ωB97M-V/SMD//B3LYP-D4 predicts that the first transition state in the aqueous cleavage of the B-O bond of B(OH)F-OSi(OH)3 (a cluster model of borosilicate glass) by HF with HCl (3 further explicit waters, etchant at 1 mol/L, its parts already together, associative path; at this point: B-F forms and H transfer) has a B-O Wiberg bond order (bond to the leaving group) of 0.92, an intrinsic atomic orbital charge on the central B of 1.02 e, an intrinsic atomic orbital charge on the leaving O of -0.88 e and a B-F Wiberg bond order (forming bond) of 0.24.